Computed values

When cubic TiPbF$_{6}$ in Fm$\bar{3}$m, no. 225 is calculated with r2SCAN, the calculated density is 3.79 g cm⁻³ and the cohesive energy is 4.86 eV atom⁻¹.
We ran r2SCAN on hexagonal TcK$_{6}$As$_{4}$ in P6$_{3}$mc, no. 186 and found that its calculated density is 2.84 g cm⁻³, its decomposition energy ΔE$_{d}$ (compound minus competing phases) is -11 meV per atom, its cohesive energy is 2.59 eV atom⁻¹ and its D(E$_{F}$) is 0.56 per eV per atom.
When tetragonal Cd$_{4}$Pt in I4/m, no. 87 is calculated with r2SCAN, the calculated density is 11.30 g cm⁻³, the cohesive energy is 2.18 eV atom⁻¹ and the D(E$_{F}$) is 0.25 per eV per atom.
We ran r2SCAN+rVV10 on orthorhombic Sb$_{2}$Se$_{2}$S in Pnma, no. 62 and found that its calculated density is 5.34 g cm⁻³, its decomposition energy ΔE$_{d}$ (compound minus competing phases) is 6 meV per atom and its cohesive energy is 3.11 eV atom⁻¹.
We ran r2SCAN+rVV10 on double perovskite OsCrSr$_{2}$O$_{6}$ in R$\bar{3}$, no. 148 and found that its calculated density is 7.26 g cm⁻³, its decomposition energy ΔE$_{d}$ (compound minus competing phases) is -93 meV per atom and its cohesive energy is 5.83 eV atom⁻¹.
We ran PBEsol on LiMg2Cd2P3 in P21/m and found that its calculated density is 3.63 g cm⁻³.
We ran r2SCAN on orthorhombic MnCuSeI in I2$_{1}$2$_{1}$2$_{1}$, no. 24 and found that its calculated density is 5.10 g cm⁻³, its decomposition energy ΔE$_{d}$ (compound minus competing phases) is 90 meV per atom and its cohesive energy is 3.24 eV atom⁻¹.
We ran r2SCAN+rVV10 on monoclinic molybdenum dibromide dioxide (MoO$_{2}$Br$_{2}$) in Cm, no. 8 and found that its calculated density is 4.02 g cm⁻³ and its cohesive energy is 4.34 eV atom⁻¹.
We ran PBE on K2TiAs2 in Ibam and found that its calculated density is 2.85 g cm⁻³, its decomposition energy ΔE$_{d}$ (compound minus competing phases) is -32 meV per atom and its cohesive energy is 3.25 eV atom⁻¹.
We ran r2SCAN on monoclinic FeBaAs$_{2}$ in P2$_{1}$/m, no. 11 and found that its calculated density is 5.79 g cm⁻³, its decomposition energy ΔE$_{d}$ (compound minus competing phases) is 34 meV per atom, its cohesive energy is 3.87 eV atom⁻¹ and its D(E$_{F}$) is 0.01 per eV per atom.
We ran r2SCAN+rVV10 on cubic RuRbO$_{3}$ in Pm$\bar{3}$m, no. 221 and found that its calculated density is 6.46 g cm⁻³, its decomposition energy ΔE$_{d}$ (compound minus competing phases) is 93 meV per atom and its cohesive energy is 4.54 eV atom⁻¹.
We ran r2SCAN+rVV10 on orthorhombic GaOF in Pmmn, no. 59 and found that its calculated density is 5.46 g cm⁻³, its decomposition energy ΔE$_{d}$ (compound minus competing phases) is 65 meV per atom and its cohesive energy is 4.69 eV atom⁻¹.